DFT results

According to GGA-PBEsol, rhombohedral Ga1 In1 O3 (R3c) has an E_form of -1.79 eV/atom.
At the RPBE level, an isolated sheet of Cd2 S1 Se1 shows an E_form of -0.44 eV/atom.